DFT results

When the magnesium–cesium neutral-atom pair in isolation (different orbitals for different spins, lowest state found) is calculated with scalar-relativistic r2SCAN, the net number of unpaired spins (2.2 Å apart) is 1, the net number of unpaired spins (2.4 Å apart) is 1, the net number of unpaired spins (2.6 Å apart) is 1, the net number of unpaired spins (2.8 Å apart) is 1, the net number of unpaired spins (3 Å apart) is 1 and the net number of unpaired spins (3.25 Å apart) is 1.
When an isolated pair of neutral Xe and Ba atoms (lowest electronic state found, spin-unrestricted) is calculated with scalar-relativistic r2SCAN, the net number of unpaired spins (2.6 Å apart) is 0.00, the net number of unpaired spins (2.8 Å apart) is 0.00, the net number of unpaired spins (3 Å apart) is 0.00, the net number of unpaired spins (3.25 Å apart) is 0.00, the net number of unpaired spins (3.5 Å apart) is 0.00 and the net number of unpaired spins (3.75 Å apart) is 0.00.
When the scandium–hafnium neutral-atom pair in isolation (different orbitals for different spins, lowest state found) is calculated with scalar-relativistic ωB97M-V (remark: unlike r2SCAN's), the net number of unpaired spins (0.8 Å apart) is 1.
When the zirconium–cadmium neutral-atom pair in isolation (different orbitals for different spins, lowest state found) is calculated with scalar-relativistic LDA (remark: unlike r2SCAN's), the net number of unpaired spins (0.5 Å apart) is 4.
We ran scalar-relativistic r2SCAN on the hydrogen–osmium neutral-atom pair in isolation (different orbitals for different spins, lowest state found) and found that its net number of unpaired spins (1.3 Å apart) is 3.
When the strontium–mercury neutral-atom pair in isolation (different orbitals for different spins, lowest state found) is calculated with scalar-relativistic r2SCAN, the net number of unpaired spins (1.4 Å apart) is 2, the net number of unpaired spins (1.5 Å apart) is 2, the net number of unpaired spins (1.6 Å apart) is 2, the net number of unpaired spins (1.8 Å apart) is 2, the net number of unpaired spins (2 Å apart) is 2 and the net number of unpaired spins (2.2 Å apart) is 2.
When an isolated pair of neutral Mn and Rb atoms (lowest electronic state found, spin-unrestricted) is calculated with scalar-relativistic MP2 (remark: unlike r2SCAN's), the net number of unpaired spins (0.35 Å apart) is 2, the net number of unpaired spins (2.6 Å apart) is 6, the net number of unpaired spins (2.8 Å apart) is 6 and the net number of unpaired spins (3 Å apart) is 6.
When an isolated pair of neutral Xe and Ta atoms (lowest electronic state found, spin-unrestricted) is calculated with scalar-relativistic Hartree-Fock (remark: unlike r2SCAN's), the net number of unpaired spins (0.5 Å apart) is 3, the net number of unpaired spins (0.9 Å apart) is 3, the net number of unpaired spins (1 Å apart) is 3, the net number of unpaired spins (1.3 Å apart) is 5, the net number of unpaired spins (1.4 Å apart) is 5 and the net number of unpaired spins (1.5 Å apart) is 5.
When the helium–calcium neutral-atom pair in isolation (different orbitals for different spins, lowest state found) is calculated with scalar-relativistic ωB97M-V (remark: unlike r2SCAN's), the net number of unpaired spins (0.5 Å apart) is 0.00.
When the lithium–strontium neutral-atom pair in isolation (different orbitals for different spins, lowest state found) is calculated with scalar-relativistic LDA (remark: unlike r2SCAN's), the net number of unpaired spins (0.8 Å apart) is 1, the net number of unpaired spins (0.9 Å apart) is 1, the net number of unpaired spins (1 Å apart) is 1, the net number of unpaired spins (1.1 Å apart) is 1, the net number of unpaired spins (1.2 Å apart) is 1 and the net number of unpaired spins (1.3 Å apart) is 1.
We ran scalar-relativistic r2SCAN on the hafnium–osmium neutral-atom pair in isolation (different orbitals for different spins, lowest state found) and found that its net number of unpaired spins (1.8 Å apart) is 0.00 and its net number of unpaired spins (2 Å apart) is 0.00.
We ran scalar-relativistic r2SCAN on the helium–platinum neutral-atom pair in isolation (different orbitals for different spins, lowest state found) and found that its net number of unpaired spins (0.1 Å apart) is 0.00, its net number of unpaired spins (0.125 Å apart) is 0.00, its net number of unpaired spins (0.15 Å apart) is 0.00, its net number of unpaired spins (0.2 Å apart) is 0.00, its net number of unpaired spins (0.25 Å apart) is 0.00 and its net number of unpaired spins (0.3 Å apart) is 0.00.
When an isolated pair of neutral Ni and Lu atoms (lowest electronic state found, spin-unrestricted) is calculated with scalar-relativistic r2SCAN, the net number of unpaired spins (1.3 Å apart) is 1, the net number of unpaired spins (1.4 Å apart) is 1, the net number of unpaired spins (1.5 Å apart) is 1, the net number of unpaired spins (1.6 Å apart) is 1, the net number of unpaired spins (1.8 Å apart) is 1 and the net number of unpaired spins (2 Å apart) is 1.
We ran scalar-relativistic Hartree-Fock on an isolated pair of neutral Co and Cs atoms (lowest electronic state found, spin-unrestricted) (remark: unlike r2SCAN's) and found that its net number of unpaired spins (2.4 Å apart) is 4.
When the antimony–cesium neutral-atom pair in isolation (different orbitals for different spins, lowest state found) is calculated with scalar-relativistic r2SCAN, the net number of unpaired spins (1.8 Å apart) is 0.00, the net number of unpaired spins (2 Å apart) is 0.00, the net number of unpaired spins (2.2 Å apart) is 0.00, the net number of unpaired spins (2.4 Å apart) is 0.00, the net number of unpaired spins (2.6 Å apart) is 2 and the net number of unpaired spins (2.8 Å apart) is 2.
We ran scalar-relativistic r2SCAN on the chlorine–rubidium neutral-atom pair in isolation (different orbitals for different spins, lowest state found) and found that its net number of unpaired spins (1.8 Å apart) is 0.00, its net number of unpaired spins (2 Å apart) is 0.00 and its net number of unpaired spins (2.2 Å apart) is 0.00.
We ran scalar-relativistic Hartree-Fock on an isolated pair of neutral Fe and Ga atoms (lowest electronic state found, spin-unrestricted) (remark: unlike r2SCAN's) and found that its net number of unpaired spins (0.8 Å apart) is 3, its net number of unpaired spins (0.9 Å apart) is 3, its net number of unpaired spins (1.1 Å apart) is 3, its net number of unpaired spins (1.3 Å apart) is 5, its net number of unpaired spins (1.4 Å apart) is 5 and its net number of unpaired spins (1.5 Å apart) is 5.
We ran scalar-relativistic r2SCAN on an isolated pair of neutral Sc and Pb atoms (lowest electronic state found, spin-unrestricted) and found that its net number of unpaired spins (0.7 Å apart) is 3, its net number of unpaired spins (0.8 Å apart) is 3, its net number of unpaired spins (0.9 Å apart) is 3, its net number of unpaired spins (1 Å apart) is 3, its net number of unpaired spins (1.1 Å apart) is 3 and its net number of unpaired spins (1.2 Å apart) is 1.
We ran scalar-relativistic PBE0 on the cesium–bismuth neutral-atom pair in isolation (different orbitals for different spins, lowest state found) (remark: unlike r2SCAN's) and found that its net number of unpaired spins (0.7 Å apart) is 4.
We ran scalar-relativistic MP2 on the manganese–gold neutral-atom pair in isolation (different orbitals for different spins, lowest state found) (remark: unlike r2SCAN's) and found that its net number of unpaired spins (1.3 Å apart) is 2 and its net number of unpaired spins (1.5 Å apart) is 6.
When an isolated pair of neutral O and Tc atoms (lowest electronic state found, spin-unrestricted) is calculated with scalar-relativistic PBE0 (remark: unlike r2SCAN's), the net number of unpaired spins (1.5 Å apart) is 3.
When the rubidium–lutetium neutral-atom pair in isolation (different orbitals for different spins, lowest state found) is calculated with scalar-relativistic r2SCAN, the net number of unpaired spins (0.35 Å apart) is 0.00, the net number of unpaired spins (0.4 Å apart) is 0.00, the net number of unpaired spins (0.45 Å apart) is 2, the net number of unpaired spins (0.5 Å apart) is 2, the net number of unpaired spins (0.6 Å apart) is 0.00 and the net number of unpaired spins (0.7 Å apart) is 0.00.
We ran scalar-relativistic r2SCAN on an isolated pair of neutral Pd and Ag atoms (lowest electronic state found, spin-unrestricted) and found that its net number of unpaired spins (0.8 Å apart) is 1, its net number of unpaired spins (0.9 Å apart) is 1, its net number of unpaired spins (1 Å apart) is 5, its net number of unpaired spins (1.1 Å apart) is 5, its net number of unpaired spins (1.3 Å apart) is 1 and its net number of unpaired spins (1.4 Å apart) is 1.
When the chromium–tantalum neutral-atom pair in isolation (different orbitals for different spins, lowest state found) is calculated with scalar-relativistic PBE0 (remark: unlike r2SCAN's), the net number of unpaired spins (0.4 Å apart) is 1.
When an isolated pair of neutral Sn and Ba atoms (lowest electronic state found, spin-unrestricted) is calculated with scalar-relativistic ωB97M-V (remark: unlike r2SCAN's), the net number of unpaired spins (0.6 Å apart) is 4.
We ran scalar-relativistic MP2 on the rubidium–iodine neutral-atom pair in isolation (different orbitals for different spins, lowest state found) (remark: unlike r2SCAN's) and found that its net number of unpaired spins (1.4 Å apart) is 0.00.
When an isolated pair of neutral Hg and Bi atoms (lowest electronic state found, spin-unrestricted) is calculated with scalar-relativistic r2SCAN, the net number of unpaired spins (0.45 Å apart) is 1, the net number of unpaired spins (0.5 Å apart) is 1, the net number of unpaired spins (0.6 Å apart) is 3, the net number of unpaired spins (0.7 Å apart) is 1, the net number of unpaired spins (0.8 Å apart) is 1 and the net number of unpaired spins (0.9 Å apart) is 1.
We ran scalar-relativistic CCSD(T) on an isolated pair of neutral La and Tl atoms (lowest electronic state found, spin-unrestricted) (remark: unlike r2SCAN's) and found that its net number of unpaired spins (1 Å apart) is 2.
When the arsenic–tantalum neutral-atom pair in isolation (different orbitals for different spins, lowest state found) is calculated with scalar-relativistic PBE0 (remark: unlike r2SCAN's), the net number of unpaired spins (2.2 Å apart) is 0.00.
We ran scalar-relativistic r2SCAN on an isolated pair of neutral Sr and Ta atoms (lowest electronic state found, spin-unrestricted) and found that its net number of unpaired spins (0.8 Å apart) is 1, its net number of unpaired spins (0.9 Å apart) is 3, its net number of unpaired spins (1 Å apart) is 3, its net number of unpaired spins (1.1 Å apart) is 1, its net number of unpaired spins (1.2 Å apart) is 3 and its net number of unpaired spins (1.3 Å apart) is 3.
When the technetium–thallium neutral-atom pair in isolation (different orbitals for different spins, lowest state found) is calculated with scalar-relativistic Hartree-Fock (remark: unlike r2SCAN's), the net number of unpaired spins (1.6 Å apart) is 4.
When the gallium–tantalum neutral-atom pair in isolation (different orbitals for different spins, lowest state found) is calculated with scalar-relativistic MP2 (remark: less sure, as one determinant describes the pair poorly; unlike r2SCAN's), the net number of unpaired spins (1.8 Å apart) is 0.00.